First-principles data

## BaLaPd$_{2}$As$_{2}$ (P$\bar{3}$m1), V$_{Pd}^{0}$, 24-atom simulation cell
hybrid DFT (HSE06) results
average DOS within approximately ±0.4 eV of the Fermi level: 0.265 states/eV per atom

## Ni$_{4}$ZnO$_{8}$ (R$\bar{3}$m), V$_{O}^{0}$ (3-fold site), 26-atom simulation cell
PBEsol+DMFT results
remark: not the ground state
highest long-lived on-site d-electron moment in the paramagnetic (PM) phase: 1.800 Bohr magnetons
largest equal-time local magnetic moment of any d shell: 1.860 Bohr magnetons

## Sr$_{2}$ScBiO$_{6}$ (R$\bar{3}$)
hybrid DFT (HSE06) results
calculated bandgap: 3.67 eV

## Sr2SbSnAs (P-1), neutral Sn vacancy, 30-atom cell, from the pure elements
hybrid DFT (HSE06) results
remark: doubtful: it includes the strain energy of another functional's geometry
formation energy: 1.20 eV

## Pt5S4Se5Te (P3m1), neutral Pt vacancy (site 4 of 5), 45-atom cell, from the pure elements
PET-OMat-S (machine-learned potential) results
remark: doubtful: it includes the strain energy of another functional's geometry
formation energy: 3.16 eV

## ScZr$_{4}$N$_{4}$ (I4/m), Y$_{Sc}$, sublattice concentration 1/4
MS-B86bl results
average DOS within approximately ±0.4 eV of the Fermi level: 0.349 states/eV per atom

## MgAu$_{2}$Sn (P4/mmm), B$_{i}^{0}$, vs. pure elements, 32 atoms/cell
DFT (PBEsol) results
formation energy: 2.26 eV

## V3Rh2Pt (P4/mmm), (110) surface, 3.8 Å film
r²SCAN+rVV10+SOC results
work function: 4.65 eV

## ordered In0.25Ga0.25Al0.5P (P-4m2), neutral Al vacancy defect (site 1 of 3), relative to the pure elements, supercell of 32 atoms
SevenNet-l3i5 (machine-learned potential) results
formation energy: 4.20 eV

## Ag2PbSnCl6 (R3), neutral Ag-on-Cl antisite (site 2 of 2), 30-atom cell, from the pure elements
DFT (PBEsol) results
formation energy: 2.86 eV

## LiYPo$_{2}$ (R$\bar{3}$m), (11$\bar{2}$0) surface, 13.1 Å thick layer
rev-vdW-DF2 results
calculated bandgap: 1.00 eV

## SrMgIrGe$_{2}$ (I$\bar{4}$m2), Ge$_{i}^{0}$, vs. pure elements, 25 atoms/cell
r²SCAN+SOC results
remark: doubtful: it includes the strain energy of another functional's geometry
formation energy: 1.64 eV

## MgCd$_{2}$Zn$_{4}$Te$_{7}$ (R3m), O$_{i}^{0}$, 42-atom simulation cell
hybrid DFT (HSE06) results
calculated widest DOS gap near the Fermi level E$_{F}$: 1.809 eV
calculated HOMO-LUMO gap: 1.809 eV

## Zr$_{2}$Zn$_{3}$ (Fdd2)
DFT (PBEsol) results
frequency of the lowest Γ-point optical mode (negative values denote imaginary frequencies): 68.78 cm-1

## Ni6ZnGa8 (R-3), (10-11) surface, 11.1 Å film
r²SCAN+rVV10 results
average DOS within approximately ±0.2 eV of the Fermi level: 0.411 states/eV per atom

## LaCuIrGe$_{2}$ (I$\bar{4}$m2), (100) surface, 4.2 Å thick layer
hybrid DFT (HSE06) results
calculated bandgap: 0.00 eV